- PdIrLa2 (space group Amm2, No. 38): r2SCAN meta-GGA La 5d orbital occupancy per atom 2.1, occupied La 5d band centre relative to EF -2.46 eV, La 4f orbital occupancy per atom 0.2, occupied La 4f band centre relative to EF -2.08 eV, Ir 5d orbital occupancy per atom 8.1, occupied Ir 5d band centre relative to EF -2.21 eV
- Sn8IrCa2 (space group P4/mmm, No. 123): r2SCAN meta-GGA Ir 5d orbital occupancy per atom 8.2, occupied Ir 5d band centre relative to EF -3.12 eV, Sn 5s orbital occupancy per atom 1.6, occupied Sn 5s band centre relative to EF -7.10 eV, Sn 5p orbital occupancy per atom 2.7, occupied Sn 5p band centre relative to EF -3.25 eV
- Sc2Ni4AlSi3 (space group P-4m2): r2SCAN meta-GGA Si 3p orbital occupancy per atom 3.2, occupied Si 3p band centre relative to EF -3.76 eV
- NaLiNiPO4F (space group P21/c, No. 14): r2SCAN+U Ni 3d orbital occupancy per atom 8.2, Ni 3d-band center vs. VBM (occupied states) -2.28 eV, P 3p orbital occupancy per atom 1.1, P 3p-band center vs. VBM (occupied states) -5.21 eV, O 2p orbital occupancy per atom 5.1, O 2p-band center vs. VBM (occupied states) -2.98 eV
- C6H7BrO3 (space group P212121, No. 19): r2SCAN+rVV10 C 2p orbital occupancy per atom 2.6, C 2p-band center vs. VBM (occupied states) -4.94 eV, H 1s orbital occupancy per atom 0.6, H 1s-band center vs. VBM (occupied states) -5.60 eV, O 2p orbital occupancy per atom 4.6, O 2p-band center vs. VBM (occupied states) -3.60 eV
- V12P7 (space group P-6, No. 174): r2SCAN meta-GGA V 3d orbital occupancy per atom 4.1, occupied V 3d band centre relative to EF -2.34 eV, P 3p orbital occupancy per atom 3.7, occupied P 3p band centre relative to EF -5.01 eV
- VBrCl2 (space group P-1): r2SCAN+U+rVV10 V 3d orbital occupancy per atom 3.4, V 3d-band center vs. VBM (occupied states) -1.85 eV, Br 4p orbital occupancy per atom 5.3, Br 4p-band center vs. VBM (occupied states) -1.86 eV, Cl 3p orbital occupancy per atom 5.4, Cl 3p-band center vs. VBM (occupied states) -2.68 eV
- AlIrZr4 (space group I422, No. 97): r2SCAN meta-GGA Zr 4d orbital occupancy per atom 3.0, occupied Zr 4d band centre relative to EF -1.44 eV, Ir 5d orbital occupancy per atom 8.0, occupied Ir 5d band centre relative to EF -3.21 eV, Al 3p orbital occupancy per atom 2.4, occupied Al 3p band centre relative to EF -2.29 eV
- AgIrMg2 (space group P4/mmm, No. 123): r2SCAN meta-GGA Ir 5d orbital occupancy per atom 8.7, occupied Ir 5d band centre relative to EF -2.13 eV, Ag 4d orbital occupancy per atom 9.9, occupied Ag 4d band centre relative to EF -5.28 eV
- GaRuFeNb (space group F-43m, No. 216): r2SCAN meta-GGA Ga 4s orbital occupancy per atom 1.1, Ga 4s-band center vs. VBM (occupied states) -7.91 eV, Ga 4p orbital occupancy per atom 2.4, Ga 4p-band center vs. VBM (occupied states) -3.96 eV
- YNi2Zn10 (space group Fmmm): r2SCAN meta-GGA Y 4d orbital occupancy per atom 2.9, occupied Y 4d band centre relative to EF -2.32 eV, Ni 3d orbital occupancy per atom 9.0, occupied Ni 3d band centre relative to EF -1.80 eV, Zn 3d orbital occupancy per atom 10, occupied Zn 3d band centre relative to EF -7.60 eV
- Ga7PtCa2 (space group P-4m2, No. 115): r2SCAN meta-GGA Pt 5d orbital occupancy per atom 9.1, occupied Pt 5d band centre relative to EF -3.40 eV, Ga 4s orbital occupancy per atom 1.1, occupied Ga 4s band centre relative to EF -6.91 eV, Ga 4p orbital occupancy per atom 2.4, occupied Ga 4p band centre relative to EF -3.58 eV
- KRb2SbF6 (space group R3, No. 146): r2SCAN meta-GGA Sb 5p orbital occupancy per atom 1.2, Sb 5p-band center vs. VBM (occupied states) -4.58 eV, F 2p orbital occupancy per atom 5.7, F 2p-band center vs. VBM (occupied states) -3.31 eV
- C14H10N4O3 (space group P-1, No. 2): r2SCAN+rVV10 C 2p orbital occupancy per atom 2.7, C 2p-band center vs. VBM (occupied states) -5.40 eV, H 1s orbital occupancy per atom 0.6, H 1s-band center vs. VBM (occupied states) -6.64 eV, O 2p orbital occupancy per atom 4.5, O 2p-band center vs. VBM (occupied states) -4.23 eV
- VLa3N5 (space group I4/mcm, No. 140): r2SCAN meta-GGA La 5d orbital occupancy per atom 1.4, occupied La 5d band centre relative to EF -2.14 eV, La 4f orbital occupancy per atom 0.2, occupied La 4f band centre relative to EF -1.28 eV, V 3d orbital occupancy per atom 3.2, occupied V 3d band centre relative to EF -2.64 eV
- KErS2O8 (space group P21/c, No. 14): r2SCAN meta-GGA O 2p orbital occupancy per atom 4.9, O 2p-band center vs. VBM (occupied states) -2.75 eV
- PbSrK2Cl6 (space group P21/c, No. 14): r2SCAN+rVV10 K 3p orbital occupancy per atom 6.0, K 3p-band center vs. VBM (occupied states) -11.69 eV, Pb 6s orbital occupancy per atom 2.0, Pb 6s-band center vs. VBM (occupied states) -5.57 eV, Pb 6p orbital occupancy per atom 1.2, Cl 3p orbital occupancy per atom 5.7
- Nb2ZrSb (space group Cmcm, No. 63): r2SCAN meta-GGA Sb 5p orbital occupancy per atom 3.5, occupied Sb 5p band centre relative to EF -3.97 eV
- Bi4F15 (space group R-3c, No. 167): r2SCAN meta-GGA Bi 6s orbital occupancy per atom 1.5, occupied Bi 6s band centre relative to EF -7.88 eV, Bi 6p orbital occupancy per atom 0.9, occupied Bi 6p band centre relative to EF -4.80 eV, F 2p orbital occupancy per atom 5.6, occupied F 2p band centre relative to EF -3.20 eV
- InY2La2 (space group R-3m, No. 166): r2SCAN meta-GGA In 5s orbital occupancy per atom 1.2, occupied In 5s band centre relative to EF -5.36 eV, In 5p orbital occupancy per atom 2.3, occupied In 5p band centre relative to EF -1.44 eV
- ordered Hf0.5Ti2.5Zn2 (space group P4/mmm, No. 123): r2SCAN meta-GGA Hf 5d orbital occupancy per atom 3.2, occupied Hf 5d band centre relative to EF -1.52 eV, Ti 3d orbital occupancy per atom 3.1, occupied Ti 3d band centre relative to EF -1.35 eV, Zn 3d orbital occupancy per atom 9.9, occupied Zn 3d band centre relative to EF -7.33 eV
- Rb5AuOBr2 (space group Cmcm): r2SCAN+rVV10 Br 4p orbital occupancy per atom 5.8, Br 4p-band center vs. VBM (occupied states) -3.26 eV
- Ni2HfP2 (space group P-3m1, No. 164): r2SCAN meta-GGA Hf 5d orbital occupancy per atom 3.2, occupied Hf 5d band centre relative to EF -3.47 eV, Ni 3d orbital occupancy per atom 8.8, occupied Ni 3d band centre relative to EF -2.57 eV, P 3p orbital occupancy per atom 3.9, occupied P 3p band centre relative to EF -4.81 eV
- Ir2RhLa (space group R-3m, No. 166): r2SCAN meta-GGA La 5d orbital occupancy per atom 2.2, occupied La 5d band centre relative to EF -2.85 eV, La 4f orbital occupancy per atom 0.2, occupied La 4f band centre relative to EF -1.86 eV, Rh 4d orbital occupancy per atom 8.2, occupied Rh 4d band centre relative to EF -2.49 eV
- Sn2Co (space group Fm-3m, No. 225): r2SCAN meta-GGA Co 3d orbital occupancy per atom 8.1, occupied Co 3d band centre relative to EF -1.29 eV, Sn 5s orbital occupancy per atom 1.4, occupied Sn 5s band centre relative to EF -7.65 eV, Sn 5p orbital occupancy per atom 2.6, occupied Sn 5p band centre relative to EF -3.68 eV
- FeNd3O6 (space group Cmc21, No. 36): r2SCAN+U Nd 5d orbital occupancy per atom 1.2, Nd 5d-band center vs. VBM (occupied states) -2.32 eV, Fe 3d orbital occupancy per atom 5.7, Fe 3d-band center vs. VBM (occupied states) -4.88 eV, O 2p orbital occupancy per atom 4.9, O 2p-band center vs. VBM (occupied states) -1.79 eV
- AlNi2Tm2 (space group Immm, No. 71): r2SCAN meta-GGA Tm 5d orbital occupancy per atom 2.2, occupied Tm 5d band centre relative to EF -2.37 eV, Ni 3d orbital occupancy per atom 8.9, occupied Ni 3d band centre relative to EF -2.10 eV, Al 3p orbital occupancy per atom 2.5, occupied Al 3p band centre relative to EF -2.68 eV
- WRb2I2Br4 (space group I4/mmm, No. 139): r2SCAN+U+rVV10 Rb 4p orbital occupancy per atom 6.0, Rb 4p-band center vs. VBM (occupied states) -9.82 eV, W 5d orbital occupancy per atom 4.4, W 5d-band center vs. VBM (occupied states) -3.02 eV, I 5p orbital occupancy per atom 5.4, I 5p-band center vs. VBM (occupied states) -1.16 eV
- C12H17Cl2NO4 (space group P-1, No. 2): r2SCAN+rVV10 N 2p orbital occupancy per atom 3.3, N 2p-band center vs. VBM (occupied states) -7.52 eV, Cl 3p orbital occupancy per atom 5.1, Cl 3p-band center vs. VBM (occupied states) -3.53 eV
- AgZr2HfN (space group P4/mmm, No. 123): r2SCAN meta-GGA N 2p orbital occupancy per atom 4.1, occupied N 2p band centre relative to EF -5.31 eV
- AuAc4I5 (space group C2/m, No. 12): r2SCAN+rVV10 Au 5d orbital occupancy per atom 9.3, occupied Au 5d band centre relative to EF -5.34 eV, Ac 6d orbital occupancy per atom 2.2, Ac 5f orbital occupancy per atom 0.3, occupied Ac 5f band centre relative to EF -3.64 eV, I 5p orbital occupancy per atom 5.2
- OsNpCsO6 (space group Imma, No. 74): r2SCAN meta-GGA Cs 5p orbital occupancy per atom 5.9, Cs 5p-band center vs. VBM (occupied states) -7.88 eV, Np 6d orbital occupancy per atom 1.6, Np 6d-band center vs. VBM (occupied states) -4.68 eV, Np 5f orbital occupancy per atom 3.6, Np 5f-band center vs. VBM (occupied states) -2.43 eV